Simulation summary

AM05 predicts that Zr substituting for Nb (Zr_Nb) in Ba2BiNbO6 in I4/m (site fraction 1/4) (remark: doubtful: it includes the strain energy of another functional's geometry) has a ΔE_sub of -0.1 eV.

SG4 gives Pd substituting for Au (Pd_Au) in ZrAuGe2 in P4/mmm (site fraction 1/8) (remark: doubtful: it includes the strain energy of another functional's geometry) a ΔE_sub of -0.7 eV.

PBEsol predicts that In substituting for Ge (In_Ge) (site 3 of 10) in Ge10Si5C in Pm (site fraction 1/20) has a ΔE_sub of 0.8 eV.

OFR2 predicts that S substituting for N (site 4 of 6) in ScGa2Al3N6 in P3m1 (1 in 18) (remark: doubtful: it includes the strain energy of another functional's geometry) has a ΔE_sub of 2.7 eV.

PET-OMat-S (machine-learned potential) predicts that Ir substituting for Cu in Cu3AsS4 in P-43m (1 in 12) has a ΔE_sub of 1.0 eV.

r2SCAN predicts that As substituting for Se (As_Se) (2-fold site) in Ga5P3Se3 in Pm (site fraction 1/9) has a ΔE_sub of 1.6 eV.

N12 gives Nb substituting for Sc (Nb_Sc) in Sc2CoAl8 in P4/mmm (site fraction 1/8) a ΔE_sub of 0.6 eV.

MACE-MPA-0 (machine-learned potential) predicts that Mn substituting for Ni (Mn_Ni) (next to 2 Cr, 8 Ni and 2 Sb) in CrNi6Sb in P4/mmm (site fraction 1/24) has a ΔE_sub of 0.0 eV.

PET-OMAD-S (machine-learned potential) gives As substituting for Si (As_Si) (5-fold site) in Ca2Pt7GaSi3 in I-4m2 (site fraction 1/6) a ΔE_sub of 0.8 eV.

r2SCAN gives Ag substituting for Cu (Ag_Cu) in orthorhombic Cu2ZnGeS4 (site fraction 1/8) a ΔE_sub of 0.5 eV.

PBEsol+D3(BJ) gives Br substituting for C (Br_C) in Al4CO4 in Cmc21 (site fraction 1/6) (remark: doubtful: it includes the strain energy of another functional's geometry) a ΔE_sub of 4.1 eV.

PET-OMat-S (machine-learned potential) gives Sc substituting for Sn (Sc_Sn) in ZnSnBi2 in I-42d (site fraction 1/8) a ΔE_sub of -0.1 eV.

LDA gives Fe substituting for Ge (Fe_Ge) in GeS2 in I-42d (site fraction 1/16) (remark: doubtful: it includes the strain energy of another functional's geometry) a ΔE_sub of 1.4 eV.

vdW-DF-cx predicts that I substituting for Se (I_Se) (next to 3 Hf) in Hf2ZrS4Se2 in P3m1 (site fraction 1/8) (remark: doubtful: it includes the strain energy of another functional's geometry) has a ΔE_sub of 0.3 eV.

PBEsol gives Li substituting for Cu (Li_Cu) (site 3 of 3) in ordered YCu2Sn0.5Ge1.5 in C222 (site fraction 1/12) a ΔE_sub of 0.0 eV.

LDA gives S substituting for P (S_P) in BaPd2PSb in Fmmm (site fraction 1/6) (remark: doubtful: it includes the strain energy of another functional's geometry) a ΔE_sub of -0.8 eV.